Calculated properties

| formula | space group | case | method | result |
|---|---|---|---|---|
| Sc₆In₂O | Fm-3m, No. 225 | - | HSE | theoretical Eg 0.00 eV |
| Ca₆SnO₈ | Fm-3m, No. 225 | pressurized to 4.5 GPa | GGA-PBEsol | lowest zone-centre optic mode frequency (negative when imaginary) 132.0 cm^-1; lattice thermal conductivity (κxx + κyy + κzz)/3 at 300 K 10.81 W/(m K); mean κ_lat of the monoisotopic crystal at T = 300 K 10.99 W/(m K) |